Within PBEsol, PdNi3GeSi in Pmma (remark: doubtful: it includes the strain energy of another functional's geometry) is found to have a formation energy of -0.43 eV/atom.
Hg5PbSe6 in P3m1 was studied in PW91 (remark: doubtful: it includes the strain energy of another functional's geometry), where its formation energy equals -0.25 eV/atom.